Calculations on MnCaAsH(100) surface (#129) (5.7 Å film) with hybrid DFT (HSE06) yield a theoretical energy band gap of 0.00 eV.

Calculations on Sc2Sr2O5(010) surface (#12) (4.1 Å film) with hybrid DFT (HSE06) yield a CBM depth below vacuum of 1.25 eV.

With DFT (PBEsol), we obtain for RbCsHOCl(010) surface (#8) (6.5 Å film) a surface formation energy of 0.29 J/m^2.

Calculations on the point defect V(Sc)^{×} in NbScGe (#139) (30-atom cell, from the pure elements) with BEEF-vdW (remark: doubtful: it includes the strain energy of another functional's geometry) yield an E_f of 3.09 eV.

Calculations on PtIrSc2 (#123) with N12 (remark: doubtful) yield a density of states N(E) averaged over approximately EF ± 0.2 eV of 0.490 states/eV per atom.

With HSE12+SOC, we obtain for a slab cut parallel to the (010) plane of AlGa2Mg3 (about 7 Å thick ({001} on the underlying tetragonal axes), with Cd for the outermost Mg) (remark: doubtful) a vacuum work function of 4.12 eV.

With optB88-vdW, we obtain for the point defect As(P) in rock-salt InP (1 in 27) (remark: doubtful: it includes the strain energy of another functional's geometry) a substitution energy E_sub of -0.10 eV.

With DFT (r2SCAN), we obtain for the point defect Zr(Ti) (14-fold site) in ordered Hf0.5Ti1.5Al (#164) (16.7% Zr) a density of states N(E) averaged over approximately EF ± 0.4 eV of 0.899 states/eV per atom.

With DFT (PBEsol), we obtain for the point defect Si(P) (site 1 of 2) in Al3P2Sb (#156) (1 in 18) (remark: doubtful) a substitution energy E_sub of 1.38 eV.

Calculations on Ga4In3ZnBa2 (#115) with DFT (r2SCAN) yield a density of states N(E) averaged over approximately EF ± 0.4 eV of 0.307 states/eV per atom.

With DFT-LDA, we obtain for the (100) surface of CsHO (Pnma) (4.4 Å film) a CBM depth below vacuum of 1.14 eV.

Calculations on Co substituting for Pt in LaIr3Pt2 (P6/mmm) (1 in 12) with r2SCAN+rVV10 yield a density of states N(E) averaged over approximately EF ± 0.4 eV of 0.787 states/eV per atom, a spin polarization near the Fermi level of -6.58 %, a net spin magnetic moment per cell of 1.85 μB and a maximum site-projected spin moment of 1.906 μB.

With PBEsol+DMFT, we obtain for Rh2PrSi2(100) surface (#139) (4.0 Å film) a maximum dynamically screened moment of a d shell in the paramagnetic state of 0.065 μB, a max. instantaneous d moment of 1.140 μB and a quasiparticle mass renormalization of 1.037.

Calculations on Mo3Hf2Si4(100) surface (#14) (12.5 Å film) with DFT (r2SCAN) yield a density of states N(E) averaged over approximately EF ± 0.2 eV of 0.558 states/eV per atom.

Calculations on Hg substituting for Zn in Mg3Pt3Zn2 (P63/mcm) (1 in 8) with r2SCAN+SOC yield a density of states N(E) averaged over approximately EF ± 0.4 eV of 0.343 states/eV per atom.

With DFT (PBEsol), we obtain for PdMnSrAs2 (#119) a net spin moment of 0.67 μB per atom.

With DFT-LDA, we obtain for Ba3Cr2O8 (R-3m) a density of states N(E) averaged over approximately EF ± 0.4 eV of 0.418 states/eV per atom, a spin polarization near the Fermi level of 88.75 % and a maximum site-projected spin moment of 0.836 μB.

Calculations on a neutral Al-on-In antisite in InAl3PAs3 (P3m1) (32-atom cell, from the pure elements) with PET-OMat-S (machine-learned potential) yield an E_f of -0.81 eV.

With DFT (r2SCAN), we obtain for Ga3Cd3V (#166) a V/N of 18.8 A^3/atom.

With DFT (r2SCAN), we obtain for CuCaAs(11-20) surface (#187) (10.2 Å film) (remark: doubtful) a vacuum work function of 3.69 eV.

With PBEsol+U, we obtain for the point defect N(O) (next to 2 H) in H2FePO5 (#15) (3.33% N) (remark: not the ground state) a net spin magnetic moment per cell of 29 μB and a maximum site-projected spin moment of 4.347 μB.

With DFT (PBEsol), we obtain for MgZn2-type Ru2Y a density of states N(E) averaged over approximately EF ± 0.4 eV of 1.098 states/eV per atom.

Calculations on Pd2GdSi(001) surface (#62) (8.3 Å film) with HISS yield a density of states N(E) averaged over approximately EF ± 0.2 eV of 0.315 states/eV per atom, a spin polarization near the Fermi level of 21.47 % and a maximum site-projected spin moment of 7.170 μB.

Calculations on Ta4V5WC5 (P3m1) with DFT (PBEsol) yield a density of states N(E) averaged over approximately EF ± 0.4 eV of 0.466 states/eV per atom.